TiMnB₃(0 1 0) (Cmcm) was studied in r²SCAN (remark: on (010), next to Mn), where its H₂O dissociated-state energy with the fragments next to each other (r2SCAN meta-GGA) equals -0.77 eV. Within r²SCAN, HfTiAl(112̄0) (P3̄m1) (remark: on (11−20), O next to Hf and Ti, H to Al, Hf and Ti) is found to have a H₂O dissociated-state energy with the fragments next to each other (r2SCAN meta-GGA) of -2.95 eV. Within r²SCAN, the (01-11) surface of Ti2W (P-3m1) (remark: on (01−11), next to Ti and W) is found to have a H₂O dissociated-state energy with the fragments next to each other (r2SCAN meta-GGA) of -3.20 eV. tetragonal dimanganese boride(1 1 0) (I4/mcm) was studied in r²SCAN (remark: on the second side of (110), next to Mn), where its H₂O dissociated-state energy with the fragments next to each other (r2SCAN meta-GGA) equals -1.99 eV. The (321) surface of Nb4CrSi3 (I4/mcm) was studied in r²SCAN (remark: on (321), next to Nb), where its H₂O dissociated-state energy with the fragments next to each other (r2SCAN meta-GGA) equals -2.97 eV. Within r²SCAN, the (100) surface of Mn4N3 (I4/mmm) (remark: on (100), O next to Mn, H to N) is found to have a H₂O dissociated-state energy with the fragments next to each other (r2SCAN meta-GGA) of -0.22 eV. Within r²SCAN, MgHf(0 0 1) (P4/nmm) (remark: on (001), next to Mg) is found to have a H₂O dissociated-state energy with the fragments next to each other (r2SCAN meta-GGA) of -1.97 eV. Mn₃Ga₄(1 1 2̄) (C2/m) was studied in r²SCAN (remark: on (11−2), O next to Ga and Mn, H to Mn), where its H₂O dissociated-state energy with the fragments next to each other (r2SCAN meta-GGA) equals -0.91 eV.